Compound & Case & Functional & Remark & Result \\
\hline
amorphous SiCN:H dielectric whose H atomic fraction is 39% (represented by Si36N22C28H54) & reaction Si-N + CH3OH → Si-OCH3 + H-N of one molecule with one Si-N bond, at one 1.79 Å bond selected for low product energy, attacked Si coordinated by 4 N, leaving N by 3 Si, Si–N–Si angles of 112° and 127° to the breaking bond & transition-state theory on r2SCAN+rVV10 & not checked against measurements; the glass is a bond-switching model; no tunnelling or back reaction & base-10 logarithm of the ZPE-inclusive rate prefactor in s⁻¹ at 900 °C 10.5 \\
a-SiC:H (42 at.% H, Si40C44H60) & reaction Si-Si + HF → Si-F + H-Si of one molecule with one Si-Si bond, attack at Si bearing 3 C and 1 Si, leaving Si bearing 3 C and 1 Si at 96°, 101° and 118° to the reacting bond, one 2.4 Å bond chosen for low transition-state energy & transition-state theory on r2SCAN+rVV10 & not checked against measurements; the glass is a bond-switching model; other bonds change too; no tunnelling or back reaction & base-10 logarithm of the ZPE-inclusive rate prefactor in s⁻¹ at 25 °C 13.6; base-10 logarithm of the unimolecular rate constant in s⁻¹ for reaction of the pre-reactive complex at 400 °C 4.5; decadic logarithm of the rate in s⁻¹, normalised per bond, with the dissolved molecules in equilibrium with 1 bar of gas at 400 °C 1.3; base-10 logarithm of the ZPE-inclusive rate prefactor in s⁻¹ at 400 °C 12.6; base-10 logarithm of the unimolecular rate constant in s⁻¹ for reaction of the pre-reactive complex at 900 °C 7.6; decadic logarithm of the rate in s⁻¹, normalised per bond, with the dissolved molecules in equilibrium with 1 bar of gas at 900 °C 3.4 \\
OSG network (SiCOH) of composition Si27C18O45H54 with 1.5 silicon atoms per CH3 group & reaction Si-CH3 + H2 → Si-H + CH4 of one molecule with one Si-CH3 bond, for one representative 1.83 Å Si–C bond, attacked Si coordinated by 3 O and 1 C, leaving C by 3 H and 1 Si, at 109°, 110° and 113° to the breaking bond & transition-state theory on r2SCAN+rVV10 & not checked against measurements; the glass is a bond-switching model; other bonds change too; no tunnelling or back reaction & base-10 logarithm of the ZPE-inclusive rate prefactor in s⁻¹ at 900 °C 8.3 \\